Simulation summary

VRh4Pt4 (I4/mmm) / PET-MAD-S 1.6 (machine-learned potential) / mean atomic volume 14 Å^3/atom
Rb₂HOCl (#11), (010) face, 8.8 Å film / r2SCAN+rVV10 / ionization potential (IP) 5.0 eV